Computed values

r²SCAN predicts that Na on Zn's site next to Si on Zn's site in wurtzite ZnO (space group P63mc) (charge +1, C1 symmetry, local vibrational mode: the 4th highest of 4, mostly of atoms other than the defect's Si) has a fractional contribution to the mode's kinetic energy from the largest contributor of 3 oxygen atoms 1.67 Å from the defect's silicon of 0.32, a fractional contribution to the mode's kinetic energy from the 2nd largest contributor of 3 oxygen atoms 1.67 Å from the defect's silicon of 0.28, a KE(O)/KE(mode) for O at 1.67 Å from defect Si (3rd highest ratio of 3 such atoms) of 0.24, a fractional contribution to the kinetic energy of the mode from one oxygen atom located 1.63 Å from the defect silicon of 0.12 and a fraction of the mode's kinetic energy localized on the defect's Si atom of 0.03. r²SCAN gives Na replacing Ga in wurtzite gallium nitride (charge -2, C3v symmetry, local vibrational mode: the 7th highest of 7, mainly a stretch of N-Na, in a phonon gap) a fractional contribution to the kinetic energy of the mode from one nitrogen atom located 2.20 Å from the defect sodium of 0.60 and a fraction of the mode's kinetic energy localized on the defect's Na atom of 0.15. r²SCAN predicts that C replacing As complexed with Te replacing As in zinc blende aluminum arsenide (space group F-43m, cubic) (charge 0, Cs symmetry, local vibrational mode: the 4th highest of 13 found about its light atoms, mostly of atoms other than the defect's C) (remark: further local modes may be missing; may lie within the host's longitudinal optical band) has a fractional contribution to the kinetic energy of the mode from one aluminum atom located 2.00 Å from the defect carbon of 0.21, a fractional contribution to the mode's kinetic energy from the largest contributor of 3 aluminum atoms 2.03 Å from the defect's carbon of 0.20, a fractional contribution to the mode's kinetic energy from the 2nd largest contributor of 3 aluminum atoms 2.03 Å from the defect's carbon of 0.20 and a KE(Al)/KE(mode) for Al at 2.03 Å from defect C (3rd highest ratio of 3 such atoms) of 0.19. r²SCAN predicts that Ta replacing W complexed with an interstitial H atom in tungstenite (tungsten disulfide) (space group P6_3/mmc, hexagonal) (2H polytype, at the measured lattice, charge 0, C2v symmetry, local vibrational mode: the 4th highest of 4, mostly of atoms other than the defect's H, in a phonon gap) has a fraction of the mode's kinetic energy on a W atom 1.83 Å from the defect's H atom (larger fraction of 2 such atoms) of 0.24, a fraction of the mode's kinetic energy on a W atom 1.83 Å from the defect's H atom (smaller fraction of 2 such atoms) of 0.23 and a fraction of the mode's kinetic energy on a Ta atom 1.91 Å from the defect's H atom of 0.22. r²SCAN predicts that the O self-interstitial complexed with the O self-interstitial in bixbyite indium oxide (space group Ia-3, cubic) (charge -2, C1 symmetry, local vibrational mode: the 2nd highest of 5) has a mode kinetic energy fraction on O at 2.55 Å from the defect's O of 0.34, a mode kinetic energy fraction on O at 2.54 Å from the defect's O of 0.24, an E_kin(atom)/E_kin(mode) for the defect O nearest to In of 0.16, a mode kinetic energy fraction on O at 2.64 Å from the defect's O of 0.02 and a mode kinetic energy fraction on O at 2.63 Å from the defect's O of 0.02. r²SCAN gives Mg replacing Si complexed with a Si-on-C antisite defect in 4H-silicon carbide (4H polytype, charge +4, Cs symmetry, local vibrational mode: the highest of 2 found about its light atoms, mostly of atoms other than the defect's Si, in a phonon gap) (remark: further local modes may be missing) a fraction of the mode's kinetic energy on a C atom 1.97 Å from the defect's Si atom of 0.53, a proportion of the vibrational mode's kinetic energy localised on the silicon neighbour with the greater share among the 2 at 2.44 Å from the defect's silicon of 0.08, an E_kin(atom)/E_kin(mode) for Si at 2.44 Å from the defect Si (smaller ratio of 2 such atoms) of 0.07, a fraction of the mode's kinetic energy on a C atom 1.82 Å from the defect's Si atom (larger fraction of 2 such atoms) of 0.07 and a fraction of the mode's kinetic energy on a C atom 1.82 Å from the defect's Si atom (smaller fraction of 2 such atoms) of 0.06. r²SCAN gives substitutional Ga complexed with an interstitial H atom in diamond-cubic germanium (at the measured lattice, charge 0, Cs but nearly C3v symmetry, local vibrational mode: the highest of 3, mainly a stretch of Ge-H) a fraction of the mode's kinetic energy localized on the defect's H atom of 0.99 and an angle of the mode eigenvector to a ⟨111⟩ axis at the defect's hydrogen atom of 0 deg. r²SCAN predicts that Al replacing Zn complexed with Al replacing Zn in cubic zinc telluride (charge 0, Cs symmetry, local vibrational mode: the 4th highest of 5) has a KE(Al)/KE(mode) for one of the defect's two Al atoms of 0.71, a fraction of the mode's kinetic energy on the other of the two defect Al atoms of 0.14, a fraction of the mode's kinetic energy on a Te atom 2.73 Å from the defect's Al atom of 0.05, a fraction of the mode's kinetic energy on a Te atom 2.66 Å from the defect's Al atom (larger fraction of 2 such atoms) of 0.03, a fraction of the mode's kinetic energy on a Te atom 2.66 Å from the defect's Al atom (smaller fraction of 2 such atoms) of 0.03 and a displacement angle θ relative to ⟨100⟩ (one Al of the two in the defect) of 16 deg. r²SCAN gives interstitial O in zinc-blende InP (space group F-43m) (charge 0, C1 but nearly Cs symmetry, local vibrational mode: the 2nd highest of 5 found about its light atoms) (remark: the defect has a further local mode, which wasn't calculated) a fraction of the mode's kinetic energy on a P atom 1.58 Å from the defect's O atom of 0.42, a fraction of the mode's kinetic energy localized on the defect's O atom of 0.41, a fractional contribution to the kinetic energy of the mode from one indium atom located 2.06 Å from the defect oxygen of 0.11 and an angle of the mode eigenvector to a ⟨110⟩ axis at the defect's oxygen atom of 17 deg. r²SCAN gives Cl replacing S complexed with N replacing S in molybdenite (molybdenum disulfide) (space group P6_3/mmc, hexagonal) (2H polytype, at the measured lattice, charge -1, Cs symmetry, local vibrational mode: the highest of 4) a fraction of the mode's kinetic energy localized on the defect's N atom of 0.93, a fraction of the mode's kinetic energy on a Mo atom 1.96 Å from the defect's N atom of 0.04 and an angle between the c axis and the displacement of the defect N atom of 85 deg. r²SCAN predicts that B on Be's site in wurtzite BeO (space group P63mc) (charge -3, C1 symmetry, local vibrational mode: the only one, mainly a stretch of O-B) has a fraction of the mode's kinetic energy localized on the defect's B atom of 0.57, a fractional contribution to the kinetic energy of the mode from one oxygen atom located 1.37 Å from the defect boron of 0.34, a fraction of the mode's kinetic energy on a Be atom 1.76 Å from the defect's B atom of 0.03 and an angle between the c axis and the displacement of the defect B atom of 72 deg. r²SCAN gives Ta on Hf's site next to interstitial H in HfO2 (space group Pca21) (charge -2, C1 symmetry, local vibrational mode: the 2nd highest of 3) a fraction of the mode's kinetic energy localized on the defect's H atom of 0.96 and a fractional contribution to the kinetic energy of the mode from one oxygen atom located 2.13 Å from the defect hydrogen of 0.02.